r2SCAN meta-GGA predicts that an O atom (bonded to 2 Ga and 1 Zn; 2.78 Å from the defect) at an O vacancy holding one H (charge +1; as H on metal; the missing O was bonded to 2 Ga and 2 Zn; nearest metals Zn at 1.6 Å, Zn at 2.2 Å, Ga at 2.3 Å, Ga at 2.6 Å and Ga at 3.5 Å) in a-InGaZnO4 (cooling rate 3 K/ps) (remark: not checked against measurements; a learned potential made the glass; without the cell's charged background, about 0.2 eV higher per unit of positive charge; with the core hole its sign may differ) has an initial-state O 1s core-level shift (CLS) from the mean O binding energy in the defect-free film of 0.12 eV and an O 1s BE shift (initial state only, same atom, defective minus pristine) of 0.02 eV.